First-principles data

According to HSE06, SiGe in C2/m (at 2 GPa) has an average volume per atom of 21 Å3/atom.

According to LDA, BeIn2SiN4 in I-42m has an average electron effective mass of 0.22 m0.

At the AM05 level, CoRhAg2Te8 in C2/m shows a N(E) within ~0.4 eV of E_F of 0.456 states/eV per atom.

According to rMS-RPBEl, CaAg4P2 in R-3m has a calculated band gap of 0.0 eV.

According to SevenNet-l3i5 (machine-learned potential), NbTiMo4 in Cmm2 has a wavenumber of the lowest-lying optical phonon at the Brillouin zone centre (negative if imaginary) of 41.26 1/cm.

According to GGA-PBEsol, Ba2CuAu in P63/mmc (+1.5% uniaxial strain along [1-100]) (remark: without LO-TO splitting) has a highest phonon wavenumber at q = 0 (without LO–TO splitting) of 146 1/cm.

At the HSE06 level, In7Sn2 in P-31m (+0.8% biaxial strain in the (11-20) plane) shows a wavenumber of the lowest-lying optical phonon at the Brillouin zone centre (negative if imaginary) of 29.61 1/cm.

At the LDA level, PdCuZn2 in P4/mmm shows a calculated band gap of 0.0 eV.